Simulation summary

La2AgAu3 in Imm2 | DFT (r2SCAN) | L* value 77 | colour parameter a* -2 | b* (CIELAB color) 7 | metric chroma C*_ab 7
BiSb2 in Cm | r2SCAN+rVV10 | L* value 90 | colour parameter a* -2 | b* (CIELAB color) -2 | metric chroma C*_ab 3